Calculated properties

Formula; System; Theory; Remark; Result
aqueous complexation of [TaF₄(OH)(H₂O)] by HF to produce [TaF₅(H₂O)₂]; -; r2SCAN-D4/SMD//B3LYP-D4 with no outer waters; not checked against measurements, and ωB97M-V/SMD's mean absolute error on binding constants is 8.1 log units; log_10 K (25 °C) 2.1
aqueous complexation of [VO(OH)₃] by C₃H₄O₄ to produce [VO(C₃H₂O₄)(OH)(H₂O)₂]; ligand, in any protonation state: malonate; DLPNO-CCSD(T)/CBS//B3LYP-D4 plus ωB97M-V/SMD solvation with no outer waters; "not checked against measurements, and ωB97M-V/SMD's mean absolute error on binding constants is 8.1 log units; a large T1 diagnostic"; log_10 K (25 °C) -1.4
aqueous equilibrium [Zr(OH)4(H2O)2] + H2NSO3⁻ + H⁺ ⇌ [Zr(H2NSO3)(OH)3(H2O)3]; ligand, in any protonation state: sulfamate; ωB97M-V/SMD//B3LYP-D4 with no outer waters and a literature proton hydration energy; not checked against measurements, and ωB97M-V/SMD's mean absolute error on binding constants is 8.1 log units; "log_10 K (25 °C) 0.7; standard reaction Gibbs energy at 25 °C -4.1 kJ/mol"
aqueous-phase complexation reaction HfF(OH)₃(H₂O)₃ + HF ⇌ HfF₂(OH)₂(H₂O)₂ + 2 H₂O; -; r2SCAN-D4/SMD//B3LYP-D4 with 12 explicit outer waters; not checked against measurements, and ωB97M-V/SMD's mean absolute error on binding constants is 1.8 log units; log_10 K (25 °C) 5.1
the aqueous equilibrium [Hf(OH)6]²⁻ + H4SiO4 ⇌ [Hf(H3SiO4)(OH)5]²⁻ + H2O; ligand, in any protonation state: silicate; ωB97M-V/SMD//B3LYP-D4 with 12 explicit outer waters plus a DLPNO-CCSD(T) correction found without them; "not checked against measurements, and ωB97M-V/SMD's mean absolute error on binding constants is 1.8 log units; a structure keeps a stray imaginary mode"; log_10 K (25 °C) 5.2
aqueous-phase complexation reaction WO₂(OH)₂(H₂O)₂ + C₆H₈O₇ ⇌ WO(C₆H₆O₇)(OH)₂ + 3 H₂O; ligand, in any protonation state: citrate; r2SCAN-D4/SMD//B3LYP-D4 with no outer waters; not checked against measurements, and ωB97M-V/SMD's mean absolute error on binding constants is 8.1 log units; log_10 K (25 °C) 8.1
the aqueous equilibrium [Sn(OH)6]²⁻ + H3PO4 ⇌ [Sn(HPO4)(OH)4(H2O)]²⁻ + H2O; ligand, in any protonation state: phosphate; ωB97M-V/SMD//B3LYP-D4 with 12 explicit outer waters plus a DLPNO-CCSD(T) correction found without them; not checked against measurements, and ωB97M-V/SMD's mean absolute error on binding constants is 1.8 log units; log_10 K (25 °C) 10.7
complexation of aqueous [MoO(O₂)₂(H₂O)₂] by H₂O₂ to form [MoO(H₂O₂)(O₂)₂(H₂O)] with loss of H₂O; ligand, in any protonation state: peroxide; LC-ωPBE-D3(BJ)/SMD//B3LYP-D4 with no outer waters; not checked against measurements, and ωB97M-V/SMD's mean absolute error on binding constants is 8.1 log units; log_10 K (25 °C) -3.0
aqueous equilibrium [TiO(OH)4]²⁻ + Cl⁻ + H⁺ ⇌ [TiO2Cl(OH)]²⁻ + 2 H2O; -; ωB97M-V/C-PCM//B3LYP-D4 with no outer waters and a literature proton hydration energy; not checked against measurements, and ωB97M-V/SMD's mean absolute error on binding constants is 8.1 log units; log_10 K (25 °C) 5.4
aqueous-phase complexation reaction NbO(OH)₃(H₂O)₂ + C₂H₄O₂ ⇌ NbO(C₂H₃O₂)(OH)₂(H₂O) + 2 H₂O; ligand, in any protonation state: acetate; ωB97M-V/SMD//B3LYP-D4 with no outer waters; not checked against measurements, and ωB97M-V/SMD's mean absolute error on binding constants is 8.1 log units; "log_10 K (25 °C) 3.5; standard reaction Gibbs energy at 25 °C -19.8 kJ/mol"
aqueous-phase complexation reaction Hf(OH)₄(H₂O)₂ + C₆H₆O₂ ⇌ Hf(C₆H₄O₂)(OH)₂(H₂O)₂ + 2 H₂O; ligand, in any protonation state: catecholate; PBE0-D3(BJ)/SMD//B3LYP-D4 with no outer waters; not checked against measurements, and ωB97M-V/SMD's mean absolute error on binding constants is 8.1 log units; log_10 K (25 °C) 6.1
the aqueous equilibrium [NbOF2(OH)2(H2O)]⁻ + HF ⇌ [NbOF3(OH)(H2O)]⁻ + H2O; -; ωB97M-V/SMD//B3LYP-D4 with 12 explicit outer waters; not checked against measurements, and ωB97M-V/SMD's mean absolute error on binding constants is 1.8 log units; "log_10 K (25 °C) 4.3; standard reaction Gibbs energy at 25 °C -24.7 kJ/mol"
the aqueous equilibrium [B(OH)4]⁻ + C3H4O4 ⇌ [B(C3H2O4)(OH)2]⁻ + 2 H2O; ligand, in any protonation state: malonate; r2SCAN-D4/SMD//B3LYP-D4 with 12 explicit outer waters; not checked against measurements, and ωB97M-V/SMD's mean absolute error on binding constants is 1.8 log units; log_10 K (25 °C) 6.1
aqueous equilibrium [WO4]²⁻ + C2H4O2 + H2O ⇌ [WO2(C2H3O2)(OH)3]²⁻; ligand, in any protonation state: acetate; PBE0-D3(BJ)/SMD//B3LYP-D4 with no outer waters; not checked against measurements, and ωB97M-V/SMD's mean absolute error on binding constants is 8.1 log units; log_10 K (25 °C) -4.1
the aqueous equilibrium [Sb(OH)6]⁻ + Cl⁻ + H⁺ ⇌ [SbCl(OH)5]⁻ + H2O; -; LC-ωPBE-D3(BJ)/SMD//B3LYP-D4 with no outer waters and a literature proton hydration energy; not checked against measurements, and ωB97M-V/SMD's mean absolute error on binding constants is 8.1 log units; log_10 K (25 °C) 10.3
the aqueous equilibrium [SbCl2(OH)2]⁻ + Cl⁻ + H⁺ ⇌ [SbCl3(OH)]⁻ + H2O; -; PBE0-D3(BJ)/SMD//B3LYP-D4 with no outer waters and a literature proton hydration energy; not checked against measurements, and ωB97M-V/SMD's mean absolute error on binding constants is 8.1 log units; log_10 K (25 °C) 10.2
reaction of [NbOF₄(H₂O)]⁻ with HF in water to give [NbF₅(OH)]⁻ and H₂O; -; r2SCAN-D4/SMD//B3LYP-D4 with 12 explicit outer waters; not checked against measurements, and ωB97M-V/SMD's mean absolute error on binding constants is 1.8 log units; log_10 K (25 °C) -0.8
the aqueous equilibrium [Ti(OH)4(H2O)2] + HSO3⁻ + H⁺ ⇌ [Ti(SO3)(OH)2(H2O)2] + 2 H2O; ligand, in any protonation state: sulfite; ωB97M-V/SMD//B3LYP-D4 with 12 explicit outer waters plus a DLPNO-CCSD(T) correction found without them; not checked against measurements, and ωB97M-V/SMD's mean absolute error on binding constants is 1.8 log units; log_10 K (25 °C) 11.8
aqueous equilibrium [Sb(OH)4]⁻ + C2H2O4 ⇌ [Sb(C2O4)(OH)2]⁻ + 2 H2O; ligand, in any protonation state: oxalate; r2SCAN-D4/SMD//B3LYP-D4 with no outer waters; not checked against measurements, and ωB97M-V/SMD's mean absolute error on binding constants is 8.1 log units; log_10 K (25 °C) 18.8
reaction [VOF₂(HF)(H₂O)₂]⁺ + HF ⇌ [VOF₂(HF)₂(H₂O)]⁺ + H₂O in aqueous solution; -; ωB97M-V/C-PCM//B3LYP-D4 with no outer waters; not checked against measurements, and ωB97M-V/SMD's mean absolute error on binding constants is 8.1 log units; log_10 K (25 °C) -11.0
substitution of NH₃ for H₂O in aqueous [Hf(OH)₂(H₂O)₆]²⁺ to form [Hf(NH₃)(OH)₂(H₂O)₅]²⁺; -; LC-ωPBE-D3(BJ)/SMD//B3LYP-D4 with no outer waters; not checked against measurements, and ωB97M-V/SMD's mean absolute error on binding constants is 8.1 log units; log_10 K (25 °C) 3.7
TaO(OH)₃(H₂O)₂(aq) + H⁺ + CH₃O₃S⁻ = Ta(CH₃O₃S)(OH)₄(H₂O)(aq) + H₂O; ligand, in any protonation state: methanesulfonate; LC-ωPBE-D3(BJ)/SMD//B3LYP-D4 with no outer waters and a literature proton hydration energy; not checked against measurements, and ωB97M-V/SMD's mean absolute error on binding constants is 8.1 log units; log_10 K (25 °C) 6.7
formation of [HfF₂(OH)₄]²⁻ from [HfF(OH)₅]²⁻ and HF in aqueous solution with release of H₂O; -; ωB97M-V/SMD//B3LYP-D4 with no outer waters; not checked against measurements, and ωB97M-V/SMD's mean absolute error on binding constants is 8.1 log units; "log_10 K (25 °C) 13.4; standard reaction Gibbs energy at 25 °C -76.7 kJ/mol"
the aqueous equilibrium [Hf(OH)6]²⁻ + C2H4O2 ⇌ [Hf(C2H3O2)(OH)5]²⁻ + H2O; ligand, in any protonation state: acetate; PBE0-D3(BJ)/SMD//B3LYP-D4 with no outer waters; not checked against measurements, and ωB97M-V/SMD's mean absolute error on binding constants is 8.1 log units; log_10 K (25 °C) 5.4
aqueous equilibrium [Sb(OH)3] + NO3⁻ + H⁺ ⇌ [Sb(NO3)(OH)2(H2O)]; ligand, in any protonation state: nitrate; r2SCAN-D4/SMD//B3LYP-D4 with 12 explicit outer waters; not checked against measurements, and ωB97M-V/SMD's mean absolute error on binding constants is 1.8 log units; log_10 K (25 °C) -2.4
complexation of aqueous [RuF₂(OH)₂(H₂O)₂] by HF to form [RuF₃(OH)(H₂O)₂] with loss of H₂O; -; LC-ωPBE-D3(BJ)/SMD//B3LYP-D4 with no outer waters; not checked against measurements, and ωB97M-V/SMD's mean absolute error on binding constants is 8.1 log units; log_10 K (25 °C) 3.9
complexation of aqueous [Si(OH)₄] by C₃H₆O₃ to form [Si(C₃H₅O₃)(OH)₃] with loss of H₂O; ligand, in any protonation state: L-lactate; ωB97M-V/C-PCM//B3LYP-D4 with no outer waters; not checked against measurements, and ωB97M-V/SMD's mean absolute error on binding constants is 8.1 log units; log_10 K (25 °C) -2.1
the aqueous equilibrium [NbO(OH)4(H2O)]⁻ + C2H5NO2 ⇌ [NbO(C2H4NO2)(OH)3]⁻ + 2 H2O; ligand, in any protonation state: glycinate; ωB97M-V/SMD//B3LYP-D4 with 12 explicit outer waters plus a DLPNO-CCSD(T) correction found without them; not checked against measurements, and ωB97M-V/SMD's mean absolute error on binding constants is 1.8 log units; log_10 K (25 °C) 3.1
the aqueous equilibrium [AsO2(OH)2]⁻ + H4SiO4 ⇌ [AsO2(H3SiO4)(OH)]⁻ + H2O; ligand, in any protonation state: silicate; LC-ωPBE-D3(BJ)/SMD//B3LYP-D4 with no outer waters; not checked against measurements, and ωB97M-V/SMD's mean absolute error on binding constants is 8.1 log units; log_10 K (25 °C) -0.2
complexation of aqueous [Sn(OH)₄(H₂O)₂] by C₂H₄O₂ to form [Sn(C₂H₃O₂)(OH)₃(H₂O)₂] with loss of H₂O; ligand, in any protonation state: acetate; ωB97M-V/SMD//B3LYP-D4 with no outer waters; not checked against measurements, and ωB97M-V/SMD's mean absolute error on binding constants is 8.1 log units; "log_10 K (25 °C) 1.9; standard reaction Gibbs energy at 25 °C -10.6 kJ/mol"
the aqueous equilibrium [CrO2(OH)2] + H2O2 ⇌ [CrO2(O2)(H2O)] + H2O; ligand, in any protonation state: peroxide; ωB97M-V/SMD//B3LYP-D4 with 12 explicit outer waters; "not checked against measurements, and ωB97M-V/SMD's mean absolute error on binding constants is 1.8 log units; a species often fell apart among outer waters"; "log_10 K (25 °C) 6.4; standard reaction Gibbs energy at 25 °C -36.4 kJ/mol"
the aqueous equilibrium [MoO3(OH)]⁻ + C9H7NO ⇌ [MoO3(C9H6NO)(H2O)]⁻; ligand, in any protonation state: 8-hydroxyquinolinate; r2SCAN-D4/SMD//B3LYP-D4 with no outer waters; not checked against measurements, and ωB97M-V/SMD's mean absolute error on binding constants is 8.1 log units; log_10 K (25 °C) 0.1